Simulation summary

VMo$_4$GeSi$_2$ (I4/mcm, #140)
functional: r2SCAN meta-GGA
cell volume per atom: 14.2 Å^3/atom

(100)-oriented LaYO$_2$Te surface (I4mm, #107), 8.0 Å film
functional: DFT (PBEsol)
surface energy per unit area: 0.93 J/m2